Computed values

Crystal; Symmetry; Case; Theory; Remark; Result
an isolated pair of neutral Br and Re atoms; -; lowest electronic state found, spin-unrestricted; scalar-relativistic r²SCAN; -; "expectation value of S² (1.4 Å apart) 0.00; expectation value of S² (1.5 Å apart) 2.01; expectation value of S² (1.6 Å apart) 6.03; expectation value of S² (1.8 Å apart) 6.04; expectation value of S² (2 Å apart) 6.03; expectation value of S² (2.2 Å apart) 6.03"
hydroxylated wurtzite ZnO(0001), with 5.6 bridging OH per nm²; -; "O atom (in C2H6GaO; bonded to H and Ga, and to Zn of the surface) of the adsorbed product of the step O-GaEt2* + H2O → O-GaEt(OH)* + C2H6 (earlier: GaEt3 binds at O-H and loses Et as C2H6), coverage 0.92 per nm²"; r²SCAN ΔSCF on r²SCAN+rVV10 geometries; "its lab check passed, but had no case like this; the slab has an unscreened polarization field; the slab's own field lowers the top's lines by roughly 0.2 eV against the substrate's; the product may have lower forms"; "core-level O 1s binding energy (from the vacuum level of the adsorbate-free surface, calibrated to one measured line) 534.99 eV; core-level O 1s binding-energy shift (relative to the substrate's own line) 1.71 eV; initial-state part of the O 1s shift (relative to the substrate's own line) 0.52 eV"
InGaZnO4; P2/m; Re on Ga's site, Ga and Zn ordered in rows, charge +3, spin 1/2, about Cs symmetry, nucleus: Zn with 4 O at 1.91 to 2.10 Å, 3.34 Å from the atom with the most spin, mean of 2 alike; r²SCAN on HSE06 geometries; the isotropic part lacks core polarization; "isotropic ⁶⁷Zn hyperfine coupling a 2.40 MHz; axial ⁶⁷Zn hyperfine coupling b (A∥ = a + 2b) 0.13 MHz"
amorphous InGaZnO_x (In/Ga/Zn molar ratio 1/4/1); -; "Zn atom (bonded to 4 O; 2.51 Å from the defect) at interstitial H (charge -1; as H on metal; nearest metals Ga at 1.6 Å, Zn at 2.5 Å, Ga at 2.7 Å, In at 2.9 Å and In at 3.3 Å)"; r2SCAN; "such values missed their lab check; a learned potential made the glass; usually not the lowest form at this charge"; "quadrupole coupling C_Q of ⁶⁷Zn -23.8 MHz; field-gradient asymmetry η 0.27"
zinc blende SiC; -; Na-for-C substitution (NaC), charge +3, Na relaxed off the site; PBEsol; "from a small supercell, whose images affect the defect strongly; rough, as a distortion around the defect is nearly unstable"; "stretching force constant between Na and Si (the 3 nearest Si among the neighbors of Na and of its starting site) 7.5 eV/Å²; stretching force constant between Na and C (the 2 nearest C among the neighbors of Na and of its starting site) 1.9 eV/Å²; stretching force constant between Na and C (the 3rd nearest C among the neighbors of Na and of its starting site) 1.7 eV/Å²; stretching force constant between Na and Si (the 4th nearest Si among the neighbors of Na and of its starting site) 1.8 eV/Å²"
aqueous Si-Ge scission with F⁻ as the etching species (Si(SiH₃)₂(OH)-GeH₃ cluster for SiGe); -; 3 further explicit waters, etchant at 1 mol/L, an alternative to the lowest path found, direct path with no adduct; ωB97M-V/C-PCM//B3LYP-D4; "this method missed its lab check; ωB97M-V's barriers for Ge and SiGe are far above those from measured etch rates"; Gibbs energy barrier at 25 °C (largest rise from the reactants or any minimum reached first) 53.4 kJ/mol
gas-phase reaction MoH2Cp2 + SiF(OSiH3)3 → MoHCp2F + SiH(OSiH3)3; -; "second reactant: a molecular model of a fluoride; surface modeled: silica"; PBE0-D3(BJ)//ωB97X-D3(BJ); not checked against measurements; reaction enthalpy at 298 K 141.4 kJ/mol
adsorbate-free Cu (111) facet; -; "surface Cu atom (bonded to 9 Cu, and to Cl and Mo of the adsorbate; 0.1 Å above the adsorbate-free surface's top heavy atom; one of 2 alike) beside the adsorbed product of the step MoCl5 → MoCl4* + Cl*, coverage 1.14 per nm²"; PBEsol ΔSCF on r²SCAN+rVV10 geometries; "its lab check passed, but had no case like this; the product may have lower forms"; "core-level Cu 2p3/2 binding energy (from the Fermi level, calibrated to one measured line) 932.68 eV; core-level Cu 2p3/2 binding-energy shift (relative to the substrate's own line) -0.13 eV"
a-GaZnO (Ga:Zn = 1:1); -; "Ga atom (neighbours O at 1.82, 1.83 and 1.88 Å; nearest metal Zn at 2.63 Å; 2.72 Å from the defect) with the most spin in its sphere at an O vacancy holding one H (charge 0; as H on metal; the missing O was bonded to 1 Ga and 2 Zn; nearest metals Zn at 1.5 Å, Zn at 2.1 Å, Ga at 2.7 Å, Ga at 3.0 Å and Ga at 3.4 Å)"; r2SCAN; "not checked against measurements; a learned potential made the glass; this method's Ga and In couplings were 30 to 70% too small in two measured radicals; the isotropic part lacks core polarization; this form is never the stable one in HSE06"; "isotropic ⁶⁹Ga hyperfine coupling 1659 MHz; principal ⁶⁹Ga hyperfine value (smallest in size) 1588 MHz; principal ⁶⁹Ga hyperfine value (middle in size) 1591 MHz; principal ⁶⁹Ga hyperfine value (largest in size) 1798 MHz"
AlN(101̄0) with NH₂ and H coadsorbed one per site on all first-layer Al and N atoms respectively; -; "band of the antisymmetric N-C stretch of CH3 bonded to N (mixed with the skeletal bend at Hf bonded to five N; 2 modes per cell) at the reacting site after the step N-H* + Hf(NMe2)4 → N-Hf(NMe2)3* + HNMe2, 0.9 nm² cell"; rev-vdW-DF2; "not checked against measurements; the product may have lower forms"; infrared intensity (per cell, field normal to the surface) 17 km/mol
a free-standing (011) film of 16 cation layers cut from polar orthorhombic (Pca21) ZrO2; -; polar axis c, bare, faces named by its polarization as cut; PBEsol on r²SCAN+rVV10 geometries; "not checked against measurements; the film left that phase as it relaxed, and what it became depends on the search"; "excess energy per surface area (mean of both faces, relative to the crystal) 1.334 J/m²; energy relative to the bulk monoclinic (P21/c) phase 249.2 meV per cation; vacuum level at the polarization's positive face minus that at its negative face 0.00 eV"
a shorted capacitor of wurtzite Al0.67Sc0.33N (0001) between MoO2-ended SrMoO3(001) electrodes; -; 8 cation planes thick, ordered alloy with zigzag chains of the rarer cation, cubic perovskite SrMoO3 strained to fit the film, single domain, polarity named as it started, planes counted from the interface that the polarization points away from; r²SCAN+rVV10; "not checked against measurements; the film didn't stay uniform, so its phase and any polarization are only the starting ones; an electrode reconstructed; an interface reacted"; "density of states at the Fermi level in cation plane 7 0.0045 per eV per cation; density of states at the Fermi level in cation plane 8 0.052 per eV per cation"
monoclinic HfO₂; P2₁/c, #14; interstitial Ar (Arᵢ), with the pure elements as reservoirs; rev-vdW-DF2 with HSE06 band edges; "a lower state may be missing; not checked against measurements"; "formation energy with Fermi level in mid gap 6.37 eV; most stable charge with Fermi level in mid gap 0.00 e"
interstitial O at the Σ5 (210)[001] symmetric tilt grain boundary in fluorite NiSi₂; -; most stable site, one solute atom per 1.30 nm²; r2SCAN; -; "shortest O-Si distance from the solute 1.71 Å; shortest O-Ni distance from the solute 2.14 Å; Bader charge of the O solute -1.66 e; Voronoi volume of the O solute 14.1 Å³"
amorphous InGaZnO_x (In/Ga/Zn molar ratio 1/3/6); -; "Ga atom (bonded to 4 O; 3.20 Å from the defect) at an O vacancy (charge 0; the missing O was bonded to 1 In, 2 Ga and 1 Zn; nearest metals Ga at 1.7 Å, Ga at 1.7 Å, Zn at 1.8 Å, In at 2.7 Å and Ga at 3.2 Å)"; r2SCAN; "such values missed their lab check; a learned potential made the glass"; "quadrupole coupling C_Q of ⁷¹Ga 8.4 MHz; field-gradient asymmetry η 0.76"
Cl in hcp Ru at the symmetric tilt grain boundary with boundary plane (112̄2) and rotation axis [11̄00]; -; one solute atom per 0.95 nm²; RPBE; only its sign in r2SCAN was checked against measurements; Rice-Wang change in the work of separation per solute atom (negative if embrittling) (solute left where the cleavage finds it) -4.72 eV
an isolated pair of neutral Lu and Os atoms; -; lowest electronic state found, spin-unrestricted; scalar-relativistic Hartree-Fock; unlike r2SCAN's; "net number of unpaired spins (0.45 Å apart) 3; net number of unpaired spins (0.5 Å apart) 3; net number of unpaired spins (2 Å apart) 3"
Ti at the Σ13 (510)[001] STGB in bcc Mo; -; one solute atom per 0.76 nm²; PBEsol; only its sign in r2SCAN was checked against measurements; Rice-Wang change in the work of separation per solute atom (negative if embrittling) (solute at its most stable site on either fracture surface) -0.16 eV
the reaction SiH2F2* → SiHF2* + H* on Ir(211); -; -; rev-vdW-DF2; "this method missed its lab check; it probably has a faster way to split; the saddle is mainly another motion than the bond's breaking"; "activation barrier from the adsorbed reactant 0.07 eV; energy of the transition state relative to the gas-phase reactant -0.25 eV"
the reaction MoHCp2* → MoH(Cp)* + (Cp)* on Si-terminated tetragonal MoSi2(112); -; -; harmonic transition-state theory on optB88-vdW//rev-vdW-DF2; "the same calculation in rev-vdW-DF2 missed its lab check on barriers; the surface itself rearranges"; log10 of the backward rate constant in s⁻¹ (300 °C, per site at unit coverages) -6.8
gas-phase reaction Sr(mmp)2 → Sr(mmp) + mmp; -; mmp: 1-methoxy-2-methyl-2-propoxo; ωB97M(2)//PBE0-D3(BJ); not checked against measurements; bond dissociation enthalpy at 298 K 432.8 kJ/mol
freestanding Al₂O₃ thin film with (001) surfaces and 6 cation layers derived from the bulk θ structure (C2/m); -; indexed on a 11.8 × 2.9 × 5.6 Å cell, 2×1 cell, with 2 × (O replaced by NH) on each face per 34 Å² cell; r²SCAN+rVV10; not checked against measurements; "mean bond length of N bound to 4 cations (at the surface) 1.92 Å; mean Bader charge of N bound to 4 cations (at the surface) -2.38 e; mean bond length of NH2 bound to 2 cations (at the surface) 1.95 Å; mean Bader charge of NH2 bound to 2 cations (at the surface) -0.79 e; mean bond length of O bound to 2 cations (at the surface) 1.74 Å; mean Bader charge of O bound to 2 cations (at the surface) -1.64 e"
a-SiO₂ with an OH site density of 4.1 sites/nm²; -; reaction phenol → OPh* + H* (by O-H scission, opening one of the surface's Si-O bonds), 1.45 nm² cell, gas at 10 Pa; transition-state theory on HSE06-D3(BJ)//r²SCAN+rVV10; "r2SCAN+rVV10 missed its lab check on sticking probabilities; a lower path may exist; one patch of a glass that a learned potential made; the adsorbed and transition states count from slightly different forms of the surface; the slab has a lower form; with estimated vibrations"; log10 of the rate constant of the reaction from the adsorbed state in s⁻¹ (250 °C) -2.2
SiO2 on 4H-SiC(11-20); -; "added F atom (bonded to 1 C at 1.42 Å; 0.5 Å into the amorphous SiO2 from the interface) at a C dangling bond (backed by three Si) with added F (charge 0; 0.2 Å into the 4H-SiC from the interface) in a stack"; PBEsol ΔSCF on HSE06 geometries; "atoms' shifts narrowly missed their lab check; one small model of the interface"; core-level F 1s binding energy (from the valence band maximum of 4H-SiC, calibrated to one measured line) 684.47 eV
diamond-cubic Ge; Fd3̄m, #227; interstitial Br (Brᵢ), in the lowest form on its migration path; PBEsol; the same calculation in r2SCAN missed its lab check; "lowest principal value of the elastic dipole (positive if it expands the crystal) (charge +1, Fermi level at the valence band top) 6.0 eV; middle principal value of the elastic dipole (positive if it expands the crystal) (charge +1, Fermi level at the valence band top) 7.9 eV; highest principal value of the elastic dipole (positive if it expands the crystal) (charge +1, Fermi level at the valence band top) 25.4 eV"
β-Si₃N₄; -; N monovacancy (VN), in its lowest form at each charge; HSE06; "the supercell may bias an open shell's anisotropy; it may have changed its form; not checked against measurements"; change in formation energy at +1% strain under uniaxial stress along [100] in the most favourable orientation (charge 0) -90 meV
intermetallic Pt₂Al; Pnma, #62; axes b < a < c; r2SCAN; -; "lattice constant a 5.418 Å; lattice constant b 4.076 Å; lattice constant c 7.933 Å"
polar Pca2₁ phase of Hf₀.₅Zr₀.₅O₂ with 6.25 cat.% Ge; -; (111) film at -1% biaxial strain, one quasi-random Hf15Zr15Ge2O64 cell, uniform polarization reversal with the polar and spacer layers swapping roles; PBEsol; "the same calculation in r2SCAN+rVV10 missed its lab check; real films switch at far lower fields"; "intrinsic coercive field from the path's steepest slope (forward) 8.6 MV/cm; intrinsic coercive field from the path's steepest slope (backward) 8.9 MV/cm"
isolated neutral In–In atom pair; -; lowest electronic state found, classical scattering by the repulsive part of the potential, In striking In at rest, by laboratory energy; scalar-relativistic r²SCAN; not checked against measurements; "nuclear stopping cross section (at 200 eV) 544 eV Å²; nuclear stopping cross section (at 600 eV) 1070 eV Å²; nuclear stopping cross section (at 2000 eV) 1990 eV Å²; nuclear stopping cross section (at 6000 eV) 3260 eV Å²"
polar orthorhombic (Pca21) ZrO2 with Sc on 12.5% of the cation sites and compensating vacancies on 3.12% of the O sites; -; stress-free, one quasi-random Zr28Sc4O62 cell, uniform polarization reversal through the tetragonal structure; r2SCAN; "the same calculation in r2SCAN+rVV10 missed its lab check; the polar phase is strongly distorted; real films switch at far lower fields"; "intrinsic coercive field from the path's steepest slope (forward) 5.0 MV/cm; intrinsic coercive field from the path's steepest slope (backward) 3.9 MV/cm"
Nd-doped monoclinic ZrO₂ (P21/c) with Nd on 12.5% of cation sites and charge-compensating vacancies on 3.12% of O sites; -; stress-free, one quasi-random Zr28Nd4O62 cell; r²SCAN+rVV10; -; "effective coordination number of Nd 6.7; mean bond length of Nd 2.360 Å; effective coordination number of Zr 6.5; mean bond length of Zr 2.138 Å; effective coordination number of O 3.3; mean bond length of O 2.152 Å"
Si-Sn bond breaking by HF(aq) in SiGeSn modeled as a SiF₃-SnH₃ cluster; -; 3 further explicit waters, etchant at 1 mol/L, associative path; DLPNO-CCSD(T)/CBS//B3LYP-D4 plus ωB97M-V/SMD solvation; "this method missed its lab check; the change with temperature is unreliable"; log10 of the Eyring rate per bond in s⁻¹ (80 °C, 1 mol/L of etchant) 1.9